Q: What does r2SCAN+U give for KMn5O10 [P2_1/c]?
A: The calculated density is 3.33 g/cm3 and the energy above the convex hull of competing phases is 56 meV/atom.

Q: What does r2SCAN give for Ba2AlUO6 [Fm-3m]?
A: The net magnetic moment μ is 0.00 μ_B/atom.

Q: What does r2SCAN give for Cu2O(AsO4) [C2/m]?
A: The largest local moment is 0.74 μB, the saturation magnetisation μ_0M_s is 0.00 T and the E(lowest non-FM order) − E(FM) is -7.1 meV per magnetic atom.

Q: What does r2SCAN give for Li3TiCl6 [Pmma]?
A: The net magnetic moment μ is 0.00 μ_B/atom.